Calculated properties

- aqueous cleavage of the Si-O bond of Si(CH3)3-OSi(OH)3 (a cluster model of a silylated oxide or low-k film) by water (helped by F⁻), 3 additional explicit water molecules, 1 M etchant, direct pathway without adduct formation: ωB97M-V/SMD//B3LYP-D4 (remark: this method missed its lab check) ΔG‡ at 25 °C (maximum rise in G from the reactants or any prior minimum) 112.2 kJ mol⁻¹, per-bond log10 TST rate (rate in s⁻¹) for 1 M etchant at T = 25 °C -6.9, log_10 of the per-bond second-order Eyring rate constant (M⁻¹ s⁻¹) at 25 °C in the dilute limit -6.9